crystal & case & method & remark & log10 of the rate constant of the reaction from the adsorbed state in s⁻¹ (250 °C) \\
\hline
OH-terminated amorphous SiO$_{2}$ (4.1 OH nm⁻²) & reaction CF3C2H4SH → C3H4F3S* + H* (by S-H scission, opening one of the surface's Si-O bonds), 1.45 nm² cell, gas at 10 Pa & transition-state theory on ωB97M-V//r2SCAN+rVV10 & r2SCAN+rVV10 missed its lab check on sticking probabilities; a lower path may exist; one patch of a glass that a learned potential made; the slab has a lower form; with estimated vibrations & -4.6 \\